Relaxed structures from a DFT study of Ru on Si's site at the 30° Shockley partial in Si (Fd-3m)

They can include metastable forms and reference structures, such as a clean host or a free molecule. Learned potentials proposed many of the starting structures, and made any amorphous part.

The defect in the dipole's cell (RuSi575), relaxed in r2SCAN:
576
Lattice="20.5541 -18.8822 0.9265 19.5229 18.8822 -0.7957 0 0 15.3992" pbc="T T T"
Si 11.992 9.026 -0.316
Si 27.574 9.813 -0.268
Si 25.393 6.665 -0.165
Si 25.367 9.015 -0.181
Si 14.225 9.828 -0.215
Si 14.24 12.204 -0.211
Si 16.557 3.532 -0.078
Si 23.239 3.527 -0.055
Si 16.503 5.889 -0.149
Si 23.181 5.88 -0.117
Si 18.729 6.668 -0.119
Si 18.706 9.026 -0.141
Si 20.931 9.806 -0.134
Si 20.936 12.163 -0.113
Si 23.156 12.947 -0.135
Si 16.486 12.967 -0.134
Si 16.532 15.328 -0.075
Si 23.188 15.303 -0.074
Si 21.03 2.74 -0.035
Si 18.778 16.111 -0.038
Si 12.384 -0.412 0.145
Si 18.931 -0.396 0.091
Si 14.559 0.388 0.075
Si 21.14 0.386 0.077
Si 19.057 -2.75 0.187
Si 12.424 -2.779 0.267
Si 25.766 -2.751 0.275
Si 28.089 -6.667 0.414
Si 10.289 -6.035 0.434
Si 10.284 -3.727 0.435
Si 30.324 -5.85 0.518
Si 30.335 -3.463 0.472
Si 8.051 -6.734 0.552
Si 5.873 -2.776 0.666
Si 32.593 -2.699 0.812
Si 5.945 -0.395 0.838
Si 3.779 0.407 0.922
Si 39.481 -0.398 1.02
Si 37.268 0.403 1.04
Si 32.775 -0.344 1.207
Si 4.059 2.761 1.154
Si 6.329 3.526 1.239
Si 6.375 5.89 1.318
Si 33.107 3.616 1.428
Si 33.132 5.952 1.478
Si 8.625 6.643 1.52
Si 28.705 6.715 1.616
Si 28.691 9.053 1.635
Si 10.876 9.833 1.584
Si 9.182 -0.624 1.716
Si 10.952 2.692 1.682
Si 30.903 2.877 1.688
Si 13.138 5.877 1.683
Si 15.354 9.037 1.724
Si 13.177 3.514 1.766
Si 26.558 3.537 1.81
Si 19.848 5.882 1.816
Si 26.512 5.891 1.751
Si 15.368 6.673 1.756
Si 22.067 6.662 1.809
Si 22.04 9.016 1.789
Si 17.587 9.814 1.777
Si 24.257 9.796 1.753
Si 24.253 12.146 1.773
Si 17.599 12.175 1.794
Si 19.83 12.956 1.817
Si 17.689 2.746 1.871
Si 24.36 2.742 1.874
Si 19.908 3.526 1.88
Si 19.875 15.314 1.879
Si 22.103 16.106 1.87
Si 15.61 -0.399 2.049
Si 22.288 -0.401 2
Si 28.821 -0.386 2.019
Si 11.245 0.365 2.04
Si 17.819 0.393 2.016
Si 24.494 0.389 1.975
Si 17.95 -16.119 2.08
Si 20.179 -15.325 2.066
Si 20.233 -12.966 2.143
Si 20.185 -3.534 2.122
Si 15.732 -2.752 2.132
Si 22.404 -2.754 2.132
Si 15.82 -12.155 2.198
Si 22.464 -12.183 2.163
Si 15.823 -9.806 2.227
Si 22.484 -9.823 2.197
Si 18.039 -9.024 2.191
Si 24.717 -9.045 2.247
Si 18.018 -6.671 2.181
Si 24.709 -6.683 2.23
Si 13.573 -5.904 2.243
Si 20.236 -5.889 2.174
Si 13.531 -3.55 2.194
Si 26.907 -3.534 2.239
Si 11.389 -9.062 2.348
Si 26.94 -5.897 2.311
Si 9.167 -2.885 2.326
Si 29.13 -2.714 2.324
Si 30.881 0.614 2.291
Si 29.201 -9.857 2.406
Si 11.377 -6.725 2.37
Si 31.451 -6.667 2.471
Si 6.942 -5.961 2.496
Si 6.958 -3.621 2.541
Si 33.696 -5.901 2.647
Si 33.741 -3.536 2.711
Si 7.245 0.362 2.692
Si 36.006 -2.769 2.796
Si 2.696 -0.406 2.831
Si 0.501 0.4 2.864
Si 36.271 -0.412 2.993
Si 34.109 0.396 3.051
Si 7.474 2.702 3.148
Si 34.199 2.771 3.293
Si 32.03 6.724 3.422
Si 9.746 3.428 3.537
Si 9.752 5.819 3.479
Si 11.994 9.023 3.535
Si 29.797 3.721 3.574
Si 29.792 6.029 3.554
Si 11.989 6.643 3.581
Si 14.232 9.81 3.642
Si 27.584 9.811 3.588
Si 14.323 2.736 3.733
Si 27.662 2.767 3.742
Si 16.496 5.89 3.701
Si 23.189 5.881 3.735
Si 18.724 6.669 3.731
Si 25.401 6.67 3.684
Si 18.704 9.027 3.708
Si 25.371 9.022 3.67
Si 20.929 9.809 3.715
Si 14.254 12.176 3.655
Si 20.938 12.168 3.735
Si 16.494 12.953 3.727
Si 23.162 12.951 3.712
Si 21.039 2.742 3.817
Si 16.548 3.53 3.773
Si 23.248 3.526 3.797
Si 16.548 15.312 3.793
Si 23.205 15.309 3.771
Si 18.786 16.105 3.823
Si 18.975 -0.393 3.936
Si 21.185 0.39 3.927
Si 27.709 0.402 3.917
Si 21.27 -16.118 3.981
Si 16.882 -15.31 4.031
Si 23.513 -15.325 4.012
Si 19.065 -2.747 4.037
Si 12.231 -0.428 4.049
Si 25.539 -0.401 3.953
Si 14.448 0.386 3.955
Si 16.918 -12.954 4.103
Si 23.573 -12.966 4.09
Si 19.137 -12.171 4.078
Si 19.146 -9.814 4.112
Si 21.37 -9.033 4.119
Si 21.353 -6.676 4.108
Si 16.907 -5.888 4.108
Si 23.579 -5.9 4.139
Si 16.855 -3.536 4.058
Si 23.532 -3.543 4.08
Si 12.417 -2.774 4.124
Si 25.752 -2.75 4.126
Si 25.816 -12.192 4.16
Si 12.511 -9.828 4.244
Si 25.843 -9.824 4.185
Si 14.716 -9.024 4.162
Si 14.696 -6.676 4.156
Si 28.084 -9.046 4.304
Si 28.094 -6.666 4.26
Si 10.245 -5.912 4.292
Si 10.225 -3.552 4.298
Si 30.346 -3.457 4.303
Si 8.046 -6.725 4.407
Si 30.332 -5.847 4.358
Si 5.91 -2.797 4.509
Si 32.633 -2.738 4.635
Si 6.113 -0.433 4.629
Si 3.898 0.388 4.731
Si 30.946 0.612 4.746
Si 39.504 -0.408 4.92
Si 33.005 -0.405 4.956
Si 37.324 0.402 4.961
Si 4.075 2.751 4.995
Si 6.341 3.514 5.074
Si 33.141 3.622 5.243
Si 6.382 5.882 5.159
Si 33.145 5.958 5.318
Si 30.947 2.866 5.395
Si 8.629 6.639 5.365
Si 10.875 9.834 5.432
Si 10.923 2.678 5.547
Si 13.129 5.866 5.537
Si 28.702 6.727 5.514
Si 28.691 9.063 5.51
Si 13.162 3.499 5.62
Si 26.509 5.898 5.611
Si 15.361 6.665 5.613
Si 15.352 9.03 5.585
Si 22.037 9.018 5.638
Si 17.587 9.808 5.631
Si 24.253 9.798 5.603
Si 24.246 12.146 5.627
Si 17.691 2.748 5.717
Si 24.361 2.743 5.736
Si 19.907 3.529 5.727
Si 26.558 3.544 5.665
Si 19.848 5.884 5.664
Si 22.066 6.664 5.655
Si 17.604 12.168 5.653
Si 19.835 12.953 5.671
Si 19.884 15.311 5.735
Si 22.113 16.106 5.719
Si 29.017 -0.352 5.766
Si 17.841 0.396 5.838
Si 17.96 -16.113 5.936
Si 20.185 -15.316 5.922
Si 15.642 -0.399 5.855
Si 22.281 -0.399 5.889
Si 24.487 0.391 5.885
Si 20.237 -12.959 5.996
Si 22.466 -12.174 6.016
Si 15.831 -12.148 6.043
Si 22.488 -9.814 6.047
Si 18.042 -9.021 6.042
Si 18.019 -6.669 6.036
Si 20.237 -5.888 6.027
Si 13.538 -3.553 6.043
Si 20.185 -3.533 5.975
Si 15.737 -2.752 5.975
Si 22.403 -2.753 5.987
Si 11.091 0.347 5.989
Si 15.827 -9.8 6.077
Si 24.722 -9.036 6.098
Si 24.719 -6.673 6.078
Si 13.579 -5.905 6.085
Si 26.927 -3.516 6.08
Si 11.39 -9.061 6.173
Si 11.38 -6.725 6.172
Si 26.953 -5.884 6.156
Si 29.162 -2.694 6.156
Si 29.202 -9.86 6.254
Si 31.447 -6.666 6.32
Si 9.141 -2.874 6.304
Si 6.935 -5.962 6.356
Si 6.939 -3.624 6.422
Si 33.696 -5.914 6.5
Si 33.744 -3.553 6.563
Si 7.081 0.39 6.644
Si 36.001 -2.77 6.651
Si 2.757 -0.406 6.651
Si 0.561 0.397 6.711
Si 36.215 -0.407 6.87
Si 34.044 0.436 6.909
Si 9.136 -0.621 6.957
Si 7.444 2.719 7.019
Si 34.181 2.792 7.143
Si 9.745 5.825 7.333
Si 32.039 6.729 7.265
Si 9.731 3.437 7.393
Si 29.868 3.562 7.392
Si 29.844 5.919 7.394
Si 11.984 6.645 7.431
Si 11.992 9.024 7.384
Si 27.572 9.819 7.444
Si 25.388 6.674 7.536
Si 25.364 9.022 7.52
Si 14.227 9.819 7.5
Si 14.246 12.191 7.521
Si 14.335 2.736 7.58
Si 27.686 2.773 7.59
Si 16.555 3.534 7.622
Si 23.236 3.53 7.646
Si 16.501 5.891 7.553
Si 23.179 5.883 7.585
Si 18.728 6.669 7.582
Si 18.705 9.027 7.562
Si 20.93 9.807 7.567
Si 20.935 12.164 7.591
Si 23.155 12.947 7.567
Si 16.491 12.957 7.578
Si 16.542 15.317 7.65
Si 23.187 15.304 7.63
Si 27.939 0.437 7.745
Si 21.028 2.742 7.667
Si 18.786 16.107 7.675
Si 21.283 -16.117 7.83
Si 12.382 -0.411 7.843
Si 18.934 -0.395 7.797
Si 25.706 -0.393 7.792
Si 14.556 0.389 7.774
Si 21.144 0.388 7.788
Si 16.876 -15.309 7.883
Si 23.524 -15.327 7.856
Si 23.578 -12.967 7.936
Si 19.137 -12.169 7.93
Si 16.848 -3.533 7.91
Si 23.547 -3.532 7.927
Si 19.058 -2.748 7.889
Si 16.916 -12.952 7.953
Si 25.821 -12.198 8.005
Si 19.15 -9.812 7.963
Si 25.845 -9.829 8.033
Si 14.713 -9.026 8.013
Si 21.374 -9.029 7.97
Si 14.687 -6.677 8.009
Si 21.361 -6.671 7.957
Si 16.899 -5.887 7.959
Si 23.589 -5.892 7.988
Si 12.424 -2.778 7.967
Si 25.778 -2.749 7.973
Si 12.498 -9.809 8.092
Si 28.092 -6.668 8.109
Si 10.288 -6.033 8.135
Si 10.283 -3.725 8.135
Si 28.084 -9.048 8.152
Si 30.327 -5.846 8.208
Si 30.335 -3.454 8.153
Si 8.049 -6.73 8.258
Si 5.872 -2.776 8.368
Si 32.62 -2.759 8.481
Si 5.942 -0.395 8.544
Si 3.775 0.406 8.633
Si 32.967 -0.43 8.782
Si 39.52 -0.406 8.763
Si 37.321 0.398 8.812
Si 4.058 2.76 8.857
Si 6.328 3.525 8.941
Si 6.374 5.89 9.019
Si 33.147 3.623 9.116
Si 33.145 5.96 9.167
Si 8.624 6.642 9.22
Si 28.716 6.703 9.327
Si 28.696 9.046 9.341
Si 10.874 9.834 9.281
Si 9.181 -0.624 9.414
Si 10.951 2.692 9.381
Si 30.958 2.859 9.351
Si 13.137 5.878 9.383
Si 26.513 5.903 9.449
Si 15.353 9.035 9.436
Si 13.176 3.514 9.466
Si 26.555 3.553 9.502
Si 19.847 5.882 9.517
Si 15.367 6.671 9.461
Si 22.064 6.664 9.51
Si 22.039 9.017 9.49
Si 17.586 9.813 9.483
Si 24.255 9.797 9.455
Si 24.253 12.147 9.475
Si 17.598 12.174 9.507
Si 19.83 12.954 9.524
Si 17.687 2.745 9.571
Si 24.363 2.745 9.571
Si 19.905 3.527 9.58
Si 19.875 15.312 9.592
Si 22.103 16.105 9.578
Si 15.605 -0.399 9.748
Si 22.31 -0.399 9.706
Si 11.244 0.366 9.739
Si 17.813 0.393 9.715
Si 24.529 0.394 9.683
Si 31.095 0.557 9.678
Si 17.957 -16.116 9.785
Si 20.184 -15.322 9.77
Si 20.236 -12.964 9.846
Si 20.191 -3.531 9.822
Si 15.73 -2.753 9.832
Si 22.412 -2.751 9.832
Si 28.966 -0.417 9.79
Si 22.467 -12.181 9.865
Si 15.832 -12.15 9.896
Si 15.828 -9.802 9.926
Si 22.486 -9.821 9.897
Si 18.043 -9.021 9.891
Si 24.719 -9.045 9.947
Si 18.022 -6.668 9.881
Si 24.712 -6.683 9.928
Si 13.573 -5.904 9.943
Si 20.241 -5.886 9.874
Si 13.531 -3.551 9.894
Si 26.915 -3.54 9.932
Si 11.391 -9.062 10.048
Si 26.944 -5.903 10.009
Si 9.167 -2.883 10.026
Si 29.148 -2.751 10.037
Si 29.199 -9.858 10.106
Si 11.377 -6.724 10.07
Si 31.444 -6.668 10.17
Si 6.942 -5.959 10.2
Si 6.958 -3.62 10.244
Si 33.679 -5.879 10.365
Si 7.248 0.363 10.393
Si 33.7 -3.504 10.451
Si 35.978 -2.767 10.503
Si 2.7 -0.408 10.552
Si 0.505 0.397 10.601
Si 36.19 -0.408 10.719
Si 33.991 0.395 10.813
Si 7.475 2.703 10.849
Si 34.187 2.766 11.001
Si 32.037 6.714 11.117
Si 9.747 3.429 11.237
Si 9.752 5.821 11.179
Si 29.817 5.974 11.247
Si 11.991 9.027 11.235
Si 29.84 3.639 11.296
Si 11.988 6.646 11.281
Si 14.225 9.822 11.348
Si 27.587 9.806 11.289
Si 14.322 2.735 11.433
Si 27.664 2.792 11.432
Si 16.496 5.886 11.403
Si 23.189 5.881 11.433
Si 18.723 6.667 11.432
Si 25.401 6.669 11.386
Si 18.705 9.025 11.41
Si 25.372 9.02 11.37
Si 20.93 9.808 11.416
Si 14.238 12.195 11.366
Si 20.94 12.166 11.438
Si 23.164 12.949 11.414
Si 16.481 12.965 11.431
Si 21.039 2.742 11.514
Si 16.548 3.528 11.474
Si 23.248 3.527 11.494
Si 16.523 15.327 11.502
Si 23.209 15.307 11.474
Si 18.768 16.107 11.527
Si 18.971 -0.394 11.63
Si 21.18 0.389 11.617
Si 21.267 -16.118 11.688
Si 16.873 -15.314 11.734
Si 23.51 -15.326 11.716
Si 19.065 -2.748 11.735
Si 12.23 -0.429 11.749
Si 25.599 -0.397 11.659
Si 14.444 0.386 11.654
Si 27.791 0.432 11.651
Si 16.913 -12.958 11.805
Si 23.57 -12.967 11.793
Si 19.134 -12.171 11.78
Si 19.147 -9.813 11.813
Si 21.372 -9.031 11.819
Si 21.358 -6.672 11.808
Si 16.906 -5.891 11.807
Si 23.587 -5.894 11.839
Si 16.855 -3.538 11.757
Si 23.545 -3.533 11.779
Si 12.417 -2.775 11.824
Si 25.777 -2.749 11.827
Si 25.813 -12.195 11.861
Si 12.51 -9.835 11.942
Si 25.839 -9.829 11.886
Si 14.715 -9.029 11.862
Si 14.695 -6.679 11.856
Ru 30.284 0.902 11.882
Si 28.078 -9.053 12.005
Si 28.085 -6.677 11.962
Si 10.245 -5.914 11.992
Si 10.225 -3.553 11.998
Si 30.331 -3.5 12.012
Si 8.048 -6.729 12.107
Si 30.319 -5.871 12.062
Si 5.913 -2.795 12.21
Si 32.528 -2.59 12.321
Si 6.123 -0.433 12.332
Si 3.912 0.388 12.437
Si 32.393 -0.147 12.501
Si 39.445 -0.405 12.635
Si 37.239 0.401 12.688
Si 4.078 2.752 12.696
Si 6.342 3.515 12.774
Si 6.383 5.883 12.86
Si 33.112 3.6 12.959
Si 33.127 5.941 13.022
Si 30.946 2.746 13.147
Si 8.63 6.64 13.066
Si 10.874 9.836 13.135
Si 10.925 2.678 13.247
Si 13.128 5.867 13.236
Si 28.715 6.695 13.205
Si 28.697 9.039 13.201
Si 13.162 3.5 13.32
Si 26.513 5.888 13.306
Si 15.361 6.664 13.311
Si 15.352 9.029 13.281
Si 22.039 9.015 13.337
Si 17.586 9.81 13.329
Si 24.255 9.795 13.303
Si 24.249 12.143 13.327
Si 17.601 12.171 13.348
Si 17.692 2.746 13.416
Si 24.361 2.742 13.429
Si 19.909 3.527 13.426
Si 26.563 3.533 13.378
Si 19.85 5.882 13.363
Si 22.067 6.662 13.355
Si 19.833 12.954 13.368
Si 19.881 15.312 13.43
Si 22.111 16.105 13.415
Si 29.089 -0.367 13.508
Si 17.839 0.393 13.534
Si 17.938 -16.116 13.644
Si 20.17 -15.32 13.625
Si 15.64 -0.4 13.552
Si 22.275 -0.403 13.571
Si 24.48 0.389 13.566
Si 20.23 -12.962 13.698
Si 15.816 -12.162 13.744
Si 22.461 -12.175 13.717
Si 22.487 -9.815 13.748
Si 18.037 -9.027 13.742
Si 18.016 -6.673 13.735
Si 20.235 -5.891 13.726
Si 13.537 -3.556 13.742
Si 20.184 -3.536 13.673
Si 15.736 -2.754 13.673
Si 22.404 -2.756 13.683
Si 11.094 0.347 13.69
Si 15.82 -9.811 13.777
Si 24.722 -9.035 13.798
Si 24.72 -6.669 13.78
Si 13.578 -5.908 13.785
Si 26.934 -3.507 13.789
Si 11.391 -9.069 13.872
Si 11.38 -6.732 13.87
Si 26.956 -5.88 13.858
Si 29.185 -2.703 13.874
Si 29.2 -9.859 13.956
Si 31.439 -6.666 14.023
Si 9.143 -2.874 14.004
Si 6.937 -5.962 14.053
Si 6.942 -3.624 14.121
Si 33.665 -5.849 14.188
Si 33.677 -3.46 14.241
Si 35.948 -2.74 14.345
Si 2.754 -0.407 14.342
Si 7.09 0.391 14.344
Si 0.554 0.398 14.396
Si 35.98 -0.365 14.541
Si 33.706 0.453 14.551
Si 9.142 -0.621 14.659
Si 7.447 2.721 14.718
Si 34.137 2.775 14.861
Si 9.746 5.826 15.033
Si 32.028 6.718 14.97
Si 9.733 3.438 15.093
Si 29.865 3.533 15.11
Si 29.836 5.895 15.098
Si 11.986 6.646 15.132
Si 14.337 2.735 15.279
Si 27.68 2.742 15.295
Si 27.879 0.391 15.397
Si 21.279 -16.118 15.527
Si 25.654 -0.401 15.472
Si 16.843 -15.323 15.59
Si 23.521 -15.327 15.554
Si 23.577 -12.968 15.635
Si 19.123 -12.177 15.63
Si 16.847 -3.536 15.608
Si 23.539 -3.538 15.627
Si 16.899 -12.965 15.655
Si 25.82 -12.198 15.704
Si 19.143 -9.819 15.662
Si 25.844 -9.829 15.733
Si 14.708 -9.032 15.713
Si 21.368 -9.034 15.669
Si 14.685 -6.682 15.708
Si 21.356 -6.676 15.657
Si 16.897 -5.89 15.658
Si 23.584 -5.896 15.688
Si 12.494 -9.818 15.793
Si 28.082 -9.047 15.853
